{"formula": "bare Ru(0001) versus hydroxylated wurtzite ZnO(0001), with 5.6 bridging OH per nm²", "case": "initial uptake of bis(ethylcyclopentadienyl)ruthenium with no inhibitor, precursor at 10 Pa", "xc": "transition-state theory on optB88-vdW//r2SCAN+rVV10 (no better than guessing on published processes)", "remark": "r2SCAN+rVV10 missed its lab check on sticking probabilities; first steps on ideal surfaces, not a film's selectivity; this approach missed its lab check on selectivity; uptake on Ru(0001) may be too high; uptake on ZnO may be too high", "lg of the substrate-to-substrate uptake rate ratio, Ru(0001) divided by ZnO, T = 150 °C": 9.2}